Computed values

monoclinic Bi2RuFeO6 (bismuth ruthenium iron oxide) (C2/m, No. 12); DFT-PBEsol; formation energy -1.03 eV per atom
ZnCl2 (zinc chloride), freestanding sheet, +0.75% biaxial strain in its plane; DFT-PBEsol; ionization potential 7.77 eV
monoclinic ZrSnSe4 (zirconium tin selenide) (P2/m, No. 10), on the lattice of ZrTiSe4; r2SCAN+rVV10; mean distance to the nearest neighbour 2.664 Å; mean distance from the Sn site to its 6 nearest neighbours 2.684 Å
tetragonal LaCoAs (lanthanum cobalt arsenide) (I41md, No. 109); MACE-MPA-0 (machine-learned potential); shear modulus (Hill average) 37.02 GPa; Young's modulus (Hill average) 97.53 GPa; elastic constant C11 137.0 GPa; elastic constant C12 53.88 GPa; elastic constant C13 72.00 GPa; elastic constant C33 131.5 GPa
cubic ZnNbF6 (zinc niobium fluoride) (Fm-3m, No. 225), -0.5% biaxial strain in the (001) plane; vdW-DF-C09 (remark: doubtful: the average over energy may be far from the value at the Fermi level itself, and can even change the other way); density of states within about 0.2 eV of the Fermi level 1.809 states/eV per atom
rhombohedral Zn3Hg4STe6 (R3m, No. 160); DFT-HSE06; computed smallest direct gap 0.423 eV
tetragonal Fe4Ir2GaSn intermetallic (P-4m2, No. 115), on the lattice of Fe4Ir2GaGe; PET-OMat-S (machine-learned potential); shear modulus (Hill average) 68.16 GPa; Young's modulus (Hill average) 184.0 GPa; elastic constant C11 336.7 GPa; elastic constant C12 82.75 GPa; elastic constant C13 188.8 GPa; elastic constant C33 247.7 GPa
SnF4 (C2/c); r2SCAN+D3(BJ); computed smallest direct gap 3.576 eV
tetragonal Ba3V2O7 (barium vanadium oxide) (I4/mmm, No. 139); SOGGA11 (remark: doubtful: it includes the strain energy of another functional's geometry); formation energy -2.25 eV per atom
Ti2SnPtS8 (P3m1), -0.8% biaxial strain in the (0001) plane; GFN1-xTB (tight binding) (remark: doubtful: it relaxed to a cell whose proportions differ from the given one's by over 8%); volume 16.9 Å³ per atom
rhombohedral LiFeSn2O6 (lithium iron tin oxide) (R3, No. 146), spins parallel; DSH; largest spin moment on one atom 4.391 μB
tetragonal MgCu5Sn intermetallic (P4/mmm, No. 123); DFT-HSE06; computed band gap 0.00 eV